LiAlS<sub>2</sub> in I-42d, no. 122, temperature: 300
functional: HSE06 hybrid DFT
phonon thermal conductivity along c at 300 K from Boltzmann transport calculations with the HSE06 hybrid functional: 25.24 W/(m K)